| Crystal | System | Method | Remark | Result |
|---|---|---|---|---|
| a C dangling bond (backed by three Si) near the interface of SiO2 on the polar faces of 4H-SiC | 0.8 Å into the 4H-SiC from interface 2, the C face, (000-1), of 4H-SiC against SiO2, total charge 0, reaction: C• + HF → C-F + H | r²SCAN+rVV10 + transition-state theory with a kT/h prefactor | one path at one site in one model; not checked against measurements | log10 of the zero-point-corrected forward rate per second (at 125 °C) -15.6; log10 of the zero-point-corrected forward rate per second (at 400 °C) -3.7; log10 of the zero-point-corrected reverse rate per second (at 125 °C) 1.1; log10 of the zero-point-corrected reverse rate per second (at 400 °C) 6.2 |
| near-interface Si dangling bond (back bonds: 2 Si, 1 O) in SiO2 on Si(001) | 1.2 Å into the Si from interface 1, total charge 0, reaction: Si-H + H2O → Si-OH + H2 | HISS + transition-state theory with a kT/h prefactor | one path at one site in one model; not checked against measurements | log10 of the zero-point-corrected forward rate per second (at 125 °C) -3.5; log10 of the zero-point-corrected forward rate per second (at 400 °C) 3.4 |